{"formula": "Tm3NiAl3Si2", "sg": "P-62m", "xc": "r2SCAN", "shear modulus [GPa]": 78, "Young's modulus [GPa]": 187}
{"formula": "CuInSi2P4", "sg": "I-4", "xc": "r2SCAN", "shear modulus [GPa]": 55, "Young's modulus [GPa]": 139}
{"formula": "Cu3Au-type ZrIr3", "xc": "r2SCAN", "shear modulus [GPa]": 165, "Young's modulus [GPa]": 416}
{"formula": "CaLu2ZrTe6", "sg": "Fdd2", "xc": "r²SCAN+rVV10", "shear modulus [GPa]": 24, "Young's modulus [GPa]": 59}
{"formula": "PdGe7V8O32", "sg": "Fmm2", "xc": "r²SCAN+U", "shear modulus [GPa]": 137, "Young's modulus [GPa]": 348}
{"formula": "Co4Ni4IrCu3", "sg": "P-3m1", "xc": "r2SCAN", "shear modulus [GPa]": 82, "Young's modulus [GPa]": 218}
{"formula": "Mg18Ti6O23", "sg": "Pmmm", "xc": "r2SCAN", "shear modulus [GPa]": 136, "Young's modulus [GPa]": 324}
{"formula": "Cs8Sn7MoI8O48", "sg": "C2", "xc": "r2SCAN", "shear modulus [GPa]": 21, "Young's modulus [GPa]": 55}